DFT results

molybdenite (MoS2) (#194), Cl_{S}; hybrid DFT (HSE06); distance from the Cl atom to its nearest neighbour, Mo (charge 0): 2.46 Å; displacement of the Cl atom from the lattice site (charge 0): 0.22 Å; distance from the Cl atom to its nearest neighbour, Mo (charge -1): 2.50 Å; displacement of the Cl atom from the lattice site (charge -1): 0.24 Å